With r2SCAN+D3(BJ)-ATM, we obtain for trigonal K6O2Se(11-20) [#162] (6.9 Å film) a surface energy σ of 0.3 J/m^2.

Calculations on a neutral vacant Fe site in tetragonal BaFeSi3 [#107] (25-atom cell, from the pure elements) with PET-OMat-S (machine-learned potential) yield an E_form of 0.2 eV.